DFT results

Ag1 Sb1 Sn1 in F-43m, (110) surface plane, 9.5 Å thick film / HSE06 (remark: doubtful: it includes the strain energy of another functional's geometry) / surface energy σ: 0.50 J m⁻²